When the B_Ga-Mn_Ga complex in wurtzite GaN [P6₃mc, #186] (charge 0, spin 2, about C1 symmetry, nucleus: N with 3 Ga at 1.92 to 1.94 Å and 1 Mn at 2.00 Å, 2.0 Å from the atom with the most spin) is calculated with r2SCAN on HSE06 geometries (remark: in a test radical the isotropic part was over 25% off the all-electron value), the a_iso(¹⁴N) is 3.67 MHz and the ¹⁴N anisotropic hyperfine constant b (A∥ = a + 2b) is -0.66 MHz.
We ran r2SCAN on HSE06 geometries on the Tc_Al defect in wurtzite AlN [P6₃mc, #186] (charge +1, spin 1/2, about Cs symmetry, nucleus: N with 1 Tc at 1.90 Å and 3 Al at 1.92 to 1.95 Å, 1.9 Å from the atom with the most spin) (remark: in a test radical the isotropic part was over 25% off the all-electron value) and found that its a_iso(¹⁴N) is 2.54 MHz and its ¹⁴N anisotropic hyperfine constant b (A∥ = a + 2b) is 3.95 MHz.
We ran DD-PBE0 on HSE06 geometries on Zn on B's site in BN [F-43m] (charge +1, spin 1, about C3v symmetry, nucleus: N with 4 B at 1.56 to 1.57 Å, 2.39 Å from the atom with the most spin, mean of 6 alike) and found that its a_iso(¹⁴N) is 1.95 MHz, its ¹⁴N anisotropic hyperfine constant b (A∥ = a + 2b) is 1.65 MHz, its ¹⁴N NQCC is 0.35 MHz and its net unpaired spin inside the atomic Voronoi polyhedron is 0.052 electrons.
When the N_O-Y_Zr complex in ordered Hf₀.₅Zr₀.₅O₂ [Pc, #7] (polar orthorhombic phase, Hf and Zr in alternate (001) planes, charge +1, spin 1/2, on the O site with 2 Hf and 1 Zr at a mean 2.11 Å, about C1 symmetry, nucleus: N with 1 O at 1.36 Å, 2 Hf at 2.16 to 2.23 Å and 1 Y at 2.62 Å, part of the defect and with the most spin) is calculated with r2SCAN on HSE06 geometries (remark: in a test radical the isotropic part was over 25% off the all-electron value), the a_iso(¹⁴N) is 42.0 MHz and the ¹⁴N anisotropic hyperfine constant b (A∥ = a + 2b) is 35.0 MHz.